DFT results

Ni4GaAl3 in P4/mmm | PET-OMat-S (machine-learned potential) | wavenumber of the lowest-lying optical phonon at the Brillouin zone centre (negative if imaginary): 104.3 cm-1
tetragonal BaGe₃Si in No. 107 | PET-MAD-S 1.6 (machine-learned potential) (remark: doubtful: it relaxed to a cell whose proportions differ from the given one's by over 8%) | wavenumber of the lowest-lying optical phonon at the Brillouin zone centre (negative if imaginary): 79.23 cm-1
orthorhombic PtCd₂O₄ in No. 55, with the lattice vectors of Ca₂PtO₄ | MACE-MPA-0 (machine-learned potential) | wavenumber of the lowest-lying optical phonon at the Brillouin zone centre (negative if imaginary): 63.22 cm-1
KAsF6 in R-3 | WC | wavenumber of the lowest-lying optical phonon at the Brillouin zone centre (negative if imaginary): 57.52 cm-1
trigonal Ag₂Cu₂MgSr in No. 164 | HSE06 | wavenumber of the lowest-lying optical phonon at the Brillouin zone centre (negative if imaginary): 56.09 cm-1
tetragonal CdAg₂SiTe₄ in No. 121 | PBEsol | wavenumber of the lowest-lying optical phonon at the Brillouin zone centre (negative if imaginary): 27.40 cm-1
tetragonal ZnTi₂Hf in No. 123 | PBEsol | wavenumber of the lowest-lying optical phonon at the Brillouin zone centre (negative if imaginary): 145.8 cm-1 | basal-plane ρe-ph at 300 K: 48.55 μΩ-cm | 300 K lattice-scattering resistivity along c: 53.10 μΩ-cm | dimensionless electron–phonon coupling λel-ph: 0.388 | average distance an electron travels between collisions at 300 K: 3.712 nm
In4Ga3As7 in R3m | PBEsol | wavenumber of the lowest-lying optical phonon at the Brillouin zone centre (negative if imaginary): 26.25 cm-1 | average lattice thermal conductivity at 300 K: 12.24 W/(m·K) | basal-plane (⊥ c) lattice thermal conductivity at T = 300 K: 13.19 W/(m·K) | phonon thermal conductivity along the c-axis at 300 K: 10.33 W/(m·K) | κl,avg (300 K, no isotope scattering): 12.29 W/(m·K)
SrO in P42/mnm, on the lattice of BaO | r2SCAN | wavenumber of the lowest-lying optical phonon at the Brillouin zone centre (negative if imaginary): 65.34 cm-1
tetragonal Ca₅Se₄Te in No. 87 | WC | wavenumber of the lowest-lying optical phonon at the Brillouin zone centre (negative if imaginary): 70.05 cm-1
tetragonal La₃O₄I in No. 123, with the lattice vectors of La₃O₄At | SG4 | wavenumber of the lowest-lying optical phonon at the Brillouin zone centre (negative if imaginary): 35.73 cm-1 | average high-frequency dielectric constant: 4.793 | directionally averaged long-wavelength refractive index: 2.189 | Δn (ne − no): -0.163
Pt3Ni2 in C2/m, on the lattice of Rh3Ni2 | r2SCAN | wavenumber of the lowest-lying optical phonon at the Brillouin zone centre (negative if imaginary): 129.0 cm-1